{"formula": "Si at the Σ9 (221)[1-10] symmetric tilt grain boundary in fcc Ir", "case": "interstitial, 2.25 solute atoms per nm²", "xc": "DFT-r2SCAN", "shortest Si-Ir distance [Å]": 2.26, "Bader charge of the Si solute [e]": 1.86, "expansion normal to the boundary, relative to the clean one [Å]": 0.23}